[GFN1-xTB (tight binding)] CuAg₇ (space group Fm-3m), (100) biaxial strain, ε_∥ = +2%, ε_⊥ = 0: energy relative to the unstrained cell = 9.947 meV/atom, mean in-plane stress, positive in tension = 4.111 GPa
[rev-vdW-DF2] Ge₂MnTe₄ (space group R-3m), biaxially strained by +1% in the (0001) plane (remark: doubtful): energy relative to the unstrained cell = 1.159 meV/atom
[SevenNet-l3i5 (machine-learned potential)] Co₇Al (space group Fm-3m), biaxially strained by +1.6% in the (001) plane: energy relative to the unstrained cell = 1.914 meV/atom, mean in-plane stress, positive in tension = 1.631 GPa
[SevenNet-0 (machine-learned potential)] Ca₄Ni₄Al (space group C2/m), biaxially strained by +1.5% in the (010) plane: energy relative to the unstrained cell = 1.772 meV/atom, mean in-plane stress, positive in tension = 0.905 GPa
[PET-MAD-S 1.6 (machine-learned potential)] VPd2 (space group Immm), +2% biaxial strain in the (010) plane: energy relative to the unstrained cell = 5.579 meV/atom, mean in-plane stress, positive in tension = 3.178 GPa
[PET-MAD-S 1.6 (machine-learned potential)] SrMgSi (space group Pnma), ε_[100] = -1%, uniaxial: energy relative to the unstrained cell = 0.743 meV/atom, uniaxial stress, positive in tension = -0.931 GPa
[PBEsol] In₂BiS₄ (space group Imma), ε_[010] = +1.5%, uniaxial: energy relative to the unstrained cell = 0.641 meV/atom, uniaxial stress, positive in tension = 0.430 GPa
[MACE-MPA-0 (machine-learned potential)] Hf₂Ge (space group I4/mcm), ε_[110] = -3%, uniaxial: energy relative to the unstrained cell = 11.63 meV/atom, uniaxial stress, positive in tension = -6.352 GPa
[PET-MAD-S 1.6 (machine-learned potential)] VPO5 (space group P42/mbc), -1% uniaxial strain along [001]: energy relative to the unstrained cell = 0.641 meV/atom, uniaxial stress, positive in tension = -1.580 GPa
[PET-MAD-S 1.6 (machine-learned potential)] Ir7Hg (space group Fm-3m), -1.5% biaxial strain in the (111) plane: energy relative to the unstrained cell = 12.24 meV/atom, mean in-plane stress, positive in tension = -9.151 GPa
[PBEsol] Hg₂PoTe (space group P4/mmm), under uniaxial strain of +3% in the [110] direction, other dimensions fixed (remark: doubtful): energy relative to the unstrained cell = 7.693 meV/atom
[MACE-MPA-0 (machine-learned potential)] Nb₁₁Ru (space group Immm), under uniaxial strain of +3% in the [010] direction, other dimensions fixed: energy relative to the unstrained cell = 14.62 meV/atom, uniaxial stress, positive in tension = 8.478 GPa
[optB88-vdW] PoBiBr (space group P3m1), under uniaxial strain of +3% in the [11-20] direction, other dimensions fixed: energy relative to the unstrained cell = 5.210 meV/atom, uniaxial stress, positive in tension = 1.461 GPa
[PBEsol] Pb5MgSe3Te3 (space group P3m1), -4.5% biaxial strain in the (11-20) plane, other dimensions held (remark: doubtful: two programs disagree under PBEsol): energy relative to the unstrained cell = 50.13 meV/atom
[HISS] CaCuO2 (space group Cmmm), +3% biaxial strain in the (010) plane, other dimensions held: energy relative to the unstrained cell = 19.99 meV/atom, mean in-plane stress, positive in tension = 8.613 GPa
[rev-vdW-DF2] InSiS3 (space group P-31m), +2% uniaxial strain along [1-100]: energy relative to the unstrained cell = 2.593 meV/atom, uniaxial stress, positive in tension = 1.889 GPa
[PBEsol] TiFe3Al2 (space group P4/mmm), -1.2% biaxial strain in the (001) plane: energy relative to the unstrained cell = 3.834 meV/atom, mean in-plane stress, positive in tension = -4.060 GPa
[MACE-MPA-0+D3(BJ) (machine-learned potential)] CuAg₃Zn₂Si₂S₈ (space group P1), under uniaxial strain of +2% in the [010] direction, other dimensions fixed: energy relative to the unstrained cell = 2.337 meV/atom, uniaxial stress, positive in tension = 1.872 GPa
[PBEsol] tantalum diarsenide (TaAs₂) (space group C2/m), biaxially strained by -1% in the (001) plane: energy relative to the unstrained cell = 3.657 meV/atom, mean in-plane stress, positive in tension = -3.305 GPa
[SevenNet-l3i5 (machine-learned potential)] C40 CrSi2 (space group P6222), -1% uniaxial strain along [0001]: energy relative to the unstrained cell = 0.867 meV/atom, uniaxial stress, positive in tension = -2.345 GPa
[MACE-MPA-0 (machine-learned potential)] MgCd₂Zn₄Te₇ (space group R3m), biaxially strained by +0.75% in the (0001) plane: energy relative to the unstrained cell = 0.871 meV/atom, mean in-plane stress, positive in tension = 0.566 GPa
[CHGNet 0.3.0 (machine-learned potential)] Fe₂PtNi₅ (space group Cmmm), biaxially strained by +0.5% in the (001) plane: energy relative to the unstrained cell = 0.163 meV/atom, mean in-plane stress, positive in tension = 0.405 GPa
[Stillinger-Weber (force field)] wurtzite cadmium selenide, ε_[1-100] = +1.2%, uniaxial: energy relative to the unstrained cell = 0.997 meV/atom, uniaxial stress, positive in tension = 0.964 GPa
[PET-MAD-S 1.6 (machine-learned potential)] Ag₃NO₃Se (space group R3c), ε_[1-100] = +1%, uniaxial: energy relative to the unstrained cell = 0.053 meV/atom, uniaxial stress, positive in tension = 0.146 GPa